## monoclinic Y₅Ru₃ (C2/m, monoclinic)
r2SCAN results
worst-axis resistivity scaling figure of merit ρ_0 × λ: 53.5 ×10⁻¹⁶ Ω m²

## monoclinic RbBe₂InCl₆ (C2/c, monoclinic)
r2SCAN+rVV10 results
average volume of rubidium atoms by Bader partitioning: 27.8 Å^3
average volume of beryllium atoms by Bader partitioning: 2.1 Å^3
average volume of indium atoms by Bader partitioning: 32.5 Å^3
average volume of chlorine atoms by Bader partitioning: 35.0 Å^3

## tetragonal W₂Rh₉Zn (P4/mmm, tetragonal)
r2SCAN results
reflectance dip wavelength: 670 nm
reflectance at the dip minimum: 65 %

## YScB12 (P4/mmm)
r2SCAN results
density of states at the Fermi level: 0.15 per eV per atom

## monoclinic Rb₂K₃NpO₆ (C2/m, monoclinic)
r2SCAN results
formation enthalpy: -2.19 eV per atom

## TlMnVBr6 (C2)
r2SCAN+U+rVV10 results
hull distance: 43 meV per atom
density ρ: 4.67 g/cm3
formation energy per atom including spin-orbit coupling: -1.045 eV per atom

## rhombohedral Fe₃Co₂Ga₃ (R3m, rhombohedral)
r2SCAN results
average volume of iron atoms by Bader partitioning: 11.6 Å^3
average volume of cobalt atoms by Bader partitioning: 12.3 Å^3
average volume of gallium atoms by Bader partitioning: 12.5 Å^3

## Al2SbO6 (P42/mnm)
r2SCAN results
mean net atomic charge of Al from Bader analysis: 2.60 e
mean net atomic charge of Sb from Bader analysis: 3.12 e
mean net atomic charge of O from Bader analysis: -1.39 e